Calculated properties

bare Si0.5Ge0.5(100), with buckled dimers (p(2×2)), B atom (in BF2; bonded to 2 F, and to Ge of the surface) of reacted BF3 (split into BF2 (on Ge) and F (on Si)), coverage 0.82 per nm² / r2SCAN+rVV10 (remark: one random arrangement of the alloy; other products may be lower) / r(B-F) 1.32 Å / bond length between adsorbate B and surface Ge 2.06 Å / vertical distance above the highest heavy atom of the adsorbate-free surface 1.5 Å